HISS gives a silicon vacancy close to the Si(110)/SiO2 interface (4.7 Å into the Si from interface 1, at a site bonded to 4 Si) (remark: one site in one model; shallow levels aren't counted; a nearby site is lower; a lower state of another sort isn't counted) a preferred charge state for a Fermi level at the Si valence-band edge of 1 e and a charge state of lowest formation energy at the Si conduction band minimum of -2 e.